First-principles data

crystal  case  functional  remark  result
gaseous SeO2F2  name: difluorodioxoselenium  ωB97M-V//ωB97X-D3(BJ)  -  electron affinity E(optimized neutral) − E(optimized anion) 2.91 eV
gaseous SeMe(vinyl)  name: methyl(vinyl)selenium  ωB97M-V//ωB97X-D3(BJ)  not checked against measurements; the ion is at best metastable  adiabatic EA (anion relaxes to weakly associated fragments) -0.44 eV; negative-ion vertical detachment energy (ion made up of loosely held fragments) 2.16 eV
gaseous GeH2(NHtBu)  name: (tert-butylamido)dihydridogermanium  ωB97M-V//ωB97X-D3(BJ)  not checked against measurements  electron affinity E(optimized neutral) − E(optimized anion) 1.52 eV
gaseous ScEt2  name: diethylscandium  ωB97M-V//ωB97X-D3(BJ)  not checked against measurements  electron affinity E(optimized neutral) − E(optimized anion) 0.75 eV